DFT results

Compound & Space group & Case & Method & Remark & Result \\
\hline
STeW & - & freestanding sheet, 2L, θ = 180°, S atop W & DFT-LDA & doubtful & electron affinity 3.3 eV \\
I4S2Sb4SeTe & Pm & (1+1) SL & PET-MAD-S 1.6+D3(BJ) (machine-learned potential) & - & bulk modulus 20 GPa \\
S4SeSn2Te3Zr2 & Pm & (2+2) SL & GGA-PBEsol & - & density of states within about 0.4 eV of the Fermi level 0.269 states/eV per atom \\
HfSe8Sn3 & Cm & - & PBE+D3(BJ) & - & volume 25 Å³/atom \\